Simulation summary

substitutional H on an O site in amorphous tin zinc oxide (Sn/Zn = 1/2), site-averaged value by r²SCAN (remark: a learned potential made the glass; not checked against measurements; leaves out levels buried in the valence band, so may be too shallow; some of its traps are shallow in r2SCAN, and may ionise in a larger cell) => filled Kohn-Sham defect level relative to the conduction band minimum, charge -1 -0.36 eV
hafnium zirconate (Pc), rhodium dopant on a hafnium site, polar orthorhombic phase, Hf and Zr in alternate (001) planes, charge 0, spin 1/2, about C1 symmetry, nucleus: O with 1 Rh at 2.07 Å, 2 Zr at 2.13 to 2.25 Å and 1 Hf at 2.35 Å, 2.07 Å from the atom with the most spin by HSE06 => a_iso(¹⁷O) -26.9 MHz, A_dip(¹⁷O) (A∥ = A_iso + 2A_dip) -16.3 MHz, ¹⁷O quadrupole coupling constant -4.57 MHz, η 0.44, net spin within the atom's Voronoi cell 0.095 electrons, s-orbital spin population in the atom's PAW sphere 0.004 electrons
Al2 As1 Sb1 (P-4m2), strontium dopant on an aluminum site, ordered structure, atoms exchanged with the bulk elements by HSE06 (remark: not checked against measurements) => E_form (EF at midgap) 0.86 eV, lowest-formation-energy charge state at midgap -1 e, formation energy in the +1 charge state with the Fermi level at the valence band maximum 0.94 eV, formation energy in the 0 charge state with the Fermi level at the valence band maximum 1.13 eV, formation energy in the -1 charge state with the Fermi level at the valence band maximum 1.53 eV
rutile tin(IV) oxide, hafnium hopping between interstitial positions, path: the lowest for long-range travel along one line, charge +4 by HSE06 (remark: not checked against measurements) => lowest principal component of the activation elastic dipole tensor, transition state minus the orientation average of the ground state (positive if the crystal expands) -8.1 eV, intermediate principal value of the saddle-point elastic dipole tensor relative to the orientation-averaged ground state (positive = expansive) 5.1 eV, largest principal value of the saddle-point elastic dipole tensor relative to the orientationally averaged ground-state dipole tensor (positive for lattice expansion) 5.1 eV